Simulation summary

crystal	case	method	remark	E_seg relative to the most stable bulk Mo site (negative = bound) [eV]
O diffusion along the Σ11 (113)[1-10] symmetric tilt grain boundary in bcc Mo	-	RPBE	the same calculation in r2SCAN missed its lab check	-2.26
C diffusion along the coincidence interface of Mo(110) with Ta-terminated WC-type TaN(0001)	coincidence-site match of 15:14 surface cells, θ = 0.4°, TaN strain 1.4%, -0.7%	GGA-PBEsol	the same calculation in r2SCAN missed its lab check; an idealized interface	-2.12
C diffusion along the coincidence interface of Mo(110) with bcc Ta(110)	9:8 coincidence cell, rotation angle 19.5°, Ta strained by 1.1% and 1.1%	RPBE	the same calculation in r2SCAN missed its lab check; an idealized interface; metastable, as the host can rebuild around the defect; the defect probably lies lower away from the interface; an atom of the conductor has entered the other material	-1.15